Simulation summary

r²SCAN+rVV10 gives the (110) surface of skutterudite cobalt triantimonide (no spin) (remark: may be polar) an E_surf of 1.19 J/m². HSE06 hybrid DFT predicts that BaAg6O4 in Pnna has a magnetic moment of 0.00 μB per atom. r2SCAN meta-GGA gives hexagonal Zr2GaN in P63/mmc a magnetic moment of 0.00 μB per atom. r2SCAN meta-GGA gives tetragonal LaRu2C2 in I4/mmm (spin-orbit: if heavy) an electrical resistivity due to phonon scattering at 300 K in the direction of highest conductivity (r²SCAN plus any spin-orbit coupling correction) of 35.33 μΩ-cm, a resistivity along the most resistive direction divided by that along the least resistive (r²SCAN, any spin-orbit correction included) of 1.24, a phonon-limited resistivity at 77 K from the Ziman formula (r2SCAN, including any spin-orbit correction) of 5.52 μΩ-cm, a d ln ρe-ph/dT at T = 300 K (r2SCAN, SOC-corrected where applicable) of 0.402 % per K, a Drude relaxation time at 300 K (r2SCAN, with any spin-orbit correction) of 6.9 fs and a r2SCAN plasma energy including any spin-orbit correction of 4.18 eV. r2SCAN meta-GGA predicts that tetragonal La2Sc2O in P4/mmm has an E_form of -1.27 eV/atom. HSE06 hybrid DFT gives rhombohedral ScNbNi2Sn2 in R3m a computed minimum direct energy gap of 1.35 eV. HSE06 hybrid DFT gives Cu3AsS4 in P-43m an ε∞ of 8.76, a lowest zone-center optical phonon frequency of 65 1/cm and a maximum zone-center phonon frequency with LO-TO splitting of 373 1/cm. r2SCAN meta-GGA predicts that the (21-30) surface of trigonal Ba2PdSn6 in P-3m1 has a work function Φ of 3.29 eV.